La4GeTe3 (Cmmm)
functional: r2SCAN+rVV10
net moment: 0.00 μB per atom

Cu2Cd3(PO4)4 (P1)
functional: r2SCAN+U
net moment: 0.00 μB per atom

TeSe5 (C2)
functional: r2SCAN+rVV10
net moment: 0.00 μB per atom

KLi2P (Pmmn)
functional: r2SCAN+rVV10
net moment: 0.00 μB per atom

Ti4AgCdC2 (P-6m2)
functional: r²SCAN
remark: the magnetic order is undecided
net moment: 0.07 μB per atom

Pr4Co2Sn5 (C2/m)
functional: r²SCAN
remark: 4f moments left out
net moment: 0.00 μB per atom

Ba3Ge2As4 (P21/c)
functional: r2SCAN+rVV10
net moment: 0.00 μB per atom

ThCu2In (Fm-3m)
functional: r²SCAN
net moment: 0.00 μB per atom

TiRu3O8 (Immm)
functional: r²SCAN
remark: the magnetic order is undecided
net moment: 0.00 μB per atom

Sr3Al2Si2 (Immm)
functional: r²SCAN
net moment: 0.00 μB per atom

NaPt2Se3 (P63mc)
functional: r²SCAN
net moment: 0.00 μB per atom

Rb3CuO2 (P21/c)
functional: HSE
net moment: 0.00 μB per atom

PbCl2-type BaBrCl (Pnma)
functional: r2SCAN+rVV10
net moment: 0.00 μB per atom

PtIn6Ge2O9 (Fm-3m)
functional: r²SCAN
net moment: 0.00 μB per atom

Sr4As2O (I4/mmm)
functional: GGA-PBEsol
net moment: 0.00 μB per atom

Bi3Te (Pmmm)
functional: DFT-LDA
net moment: 0.00 μB per atom

B1 YTe
functional: r²SCAN
net moment: 0.00 μB per atom

La2ZnO4 (Cmce)
functional: r²SCAN
net moment: 0.00 μB per atom

MnIBr3 (P2/c)
functional: r2SCAN+U+rVV10
net moment: 0.00 μB per atom

Rb3MnH5 (I4/mcm)
functional: r²SCAN
net moment: 0.00 μB per atom

GaAl2C (P63/mmc)
functional: r²SCAN
net moment: 0.00 μB per atom

Sr3TeO6 (P21/c)
functional: r²SCAN
net moment: 0.00 μB per atom

NaSn2As2 (R-3m)
functional: r2SCAN+rVV10
net moment: 0.00 μB per atom

Ba2Cu6P3 (P-6m2)
functional: r2SCAN+rVV10
net moment: 0.00 μB per atom